Q: What does rev-vdW-DF2 give for MoSTe [P3m1]?
A: The near-Fermi-level density of states (DOS, window half-width ≈ 0.4 eV) is 0.126 states/eV per atom.

Task: estimate the r2SCAN meta-GGA result for KLiTa$_2$O$_6$ [R3m].
Answer: enthalpy of formation -2.46 eV/atom

Q: What does PBE0 give for ordered AlAs$_{0.5}$Sb$_{0.5}$ [P3m1]?
A: The theoretical VBM–CBM gap is 1.62 eV.

Task: estimate the PET-OMat-S (machine-learned potential) result for γ′-Ni$_4$N (remark: without LO-TO splitting).
Answer: top zone-centre optical mode 552 cm-1

Task: estimate the GGA-PBEsol result for TaP [P-6m2] (on the lattice of MoP).
Answer: DOS at the Fermi level 0.148 states/eV per atom

Q: What does SevenNet-l3i5 (machine-learned potential) give for In5Al3N8 [C2/m] (-0.5% biaxial strain in the (010) plane)?
A: The strain-induced change in total energy is 0.669 meV per atom and the mean in-plane normal stress in the tension-positive convention is -1.881 GPa.

Q: What does PET-OMat-S (machine-learned potential) give for SnWSe4 [P2/m] (remark: doubtful: it includes the strain energy of another functional's geometry)?
A: The enthalpy of formation is -0.26 eV/atom.

Task: estimate the PBEsol+D3 result for BiSeI [Pnma] (same cell size and shape as BiSI) (remark: doubtful).
Answer: orientationally averaged effective hole mass (harmonic average) 0.390 m_0